formula	symmetry	functional	result
orthorhombic CaCo<sub>2</sub>B<sub>6</sub> (calcium cobalt boride)	#71	r²SCAN	unscreened plasma energy of free electrons 1.84 eV; least unscreened plasma energy over polarisations 1.44 eV; lowest plasmon 20.65 eV; plasmonic quality −ε1/ε2 at 633 nm 0.03; sunlight absorbed by an opaque piece 49 %; daylight through a 10 nm film 35 %
orthorhombic intermetallic TiNbZnSn	#47	r²SCAN	unscreened plasma energy of free electrons 4.65 eV; least unscreened plasma energy over polarisations 4.49 eV; lowest plasmon 16.44 eV; sunlight absorbed by an opaque piece 44 %; daylight through a 10 nm film 27 %; width of hyperbolic range 0.00 eV
Ba2Mg3GaGe4	P-4m2	r²SCAN	unscreened plasma energy of free electrons 4.38 eV; least unscreened plasma energy over polarisations 0.47 eV; lowest plasmon 11.95 eV; sunlight absorbed by an opaque piece 47 %; daylight through a 10 nm film 23 %; width of hyperbolic range 0.75 eV
tetragonal intermetallic V<sub>2</sub>WAl	#123	r²SCAN	unscreened plasma energy of free electrons 3.54 eV; least unscreened plasma energy over polarisations 3.29 eV; lowest plasmon 20.12 eV; sunlight absorbed by an opaque piece 42 %; daylight through a 10 nm film 15 %; width of hyperbolic range 0.00 eV
tetragonal BaCo<sub>2</sub>P<sub>2</sub> (barium cobalt phosphide)	#139	r²SCAN	unscreened plasma energy of free electrons 4.28 eV; least unscreened plasma energy over polarisations 2.57 eV; lowest plasmon 12.94 eV; sunlight absorbed by an opaque piece 52 %; daylight through a 10 nm film 42 %; width of hyperbolic range 0.00 eV
tetragonal intermetallic Sc<sub>2</sub>RhAl	#123	r²SCAN	unscreened plasma energy of free electrons 4.32 eV; least unscreened plasma energy over polarisations 4.07 eV; lowest plasmon 13.57 eV; sunlight absorbed by an opaque piece 46 %; daylight through a 10 nm film 28 %; width of hyperbolic range 0.00 eV
tetragonal intermetallic Zr<sub>2</sub>MoPd	#123	r²SCAN	unscreened plasma energy of free electrons 5.17 eV; least unscreened plasma energy over polarisations 4.81 eV; lowest plasmon 11.55 eV; sunlight absorbed by an opaque piece 37 %; daylight through a 10 nm film 15 %; width of hyperbolic range 0.00 eV
tetragonal intermetallic Hf<sub>5</sub>Co<sub>2</sub>Ir	#140	r²SCAN	unscreened plasma energy of free electrons 2.43 eV; least unscreened plasma energy over polarisations 2.38 eV; lowest plasmon 17.20 eV; sunlight absorbed by an opaque piece 41 %; daylight through a 10 nm film 20 %; width of hyperbolic range 0.00 eV
tetragonal In<sub>3</sub>Te (indium telluride)	#123	r2SCAN+rVV10	unscreened plasma energy of free electrons 5.41 eV; least unscreened plasma energy over polarisations 3.40 eV; lowest plasmon 12.23 eV; plasmonic quality −ε1/ε2 at 633 nm 0.54; sunlight absorbed by an opaque piece 29 %; daylight through a 10 nm film 13 %
orthorhombic intermetallic Ni<sub>3</sub>Cu<sub>3</sub>Zn<sub>2</sub>	#47	r²SCAN	unscreened plasma energy of free electrons 5.31 eV; least unscreened plasma energy over polarisations 4.65 eV; lowest plasmon 10.77 eV; plasmonic quality −ε1/ε2 at 633 nm 0.43; sunlight absorbed by an opaque piece 34 %; daylight through a 10 nm film 24 %
tetragonal Zr<sub>4</sub>VNi<sub>4</sub>P<sub>4</sub> (zirconium vanadium nickel phosphide)	#87	r²SCAN	unscreened plasma energy of free electrons 2.65 eV; least unscreened plasma energy over polarisations 2.49 eV; lowest plasmon 19.72 eV; sunlight absorbed by an opaque piece 48 %; daylight through a 10 nm film 30 %; width of hyperbolic range 0.00 eV
rhombohedral intermetallic Ba<sub>2</sub>Cu<sub>15</sub>Zn<sub>2</sub>	#166	r²SCAN	unscreened plasma energy of free electrons 3.92 eV; least unscreened plasma energy over polarisations 3.55 eV; lowest plasmon 9.86 eV; plasmonic quality −ε1/ε2 at 633 nm 1.2; sunlight absorbed by an opaque piece 28 %; daylight through a 10 nm film 34 %